First-principles data

Sr<sub>2</sub>RhMnN [P4/mmm, no. 123]; PBEsol; E<sub>f</sub>: -0.06 eV per atom
AuMn₃N [P4̄m2]; HSE06 (remark: doubtful: it includes the strain energy of another functional's geometry); E<sub>f</sub>: -0.24 eV per atom
hcp Cu [P63/mmc]; PET-MAD-S 1.6 (machine-learned potential); B<sub>0</sub>: 138 GPa; vs expt.: Cu (Fm-3m): bulk modulus 138 GPa (293 K, 99.9% purity)
CdSnZn<sub>2</sub>Te<sub>4</sub> [I-4, no. 82]; PBEsol; E<sub>f</sub>: -0.23 eV per atom
Ta<sub>4</sub>Co<sub>7</sub>Ag [R-3m, no. 166], uniaxial [1-100] strain of -1%; r²SCAN; N(E) within ~0.4 eV of E<sub>F</sub>: 1.048 states/eV per atom; spin polarization around the Fermi energy: -1.79 %; largest atomic spin magnetic moment: 1.643 μ_B; elastic strain energy: 0.828 meV/atom; applied uniaxial stress (σ > 0 for tension): -2.203 GPa
Mg<sub>3</sub>Zn<sub>3</sub>S<sub>4</sub>Te<sub>2</sub> [P3m1, no. 156]; HSE06; computed bandgap energy: 1.12 eV
SrNb2O6 [P-31m], -1.6% biaxial strain in the (0001) plane; PBEsol; average electron effective mass: 1.35 m_e
La<sub>2</sub>IrO<sub>5</sub> [I4/m, no. 87], under biaxial strain of +1.6% in the (100) plane, other dimensions fixed; optB88-vdW; N(E) within ~0.4 eV of E<sub>F</sub>: 0.628 states/eV per atom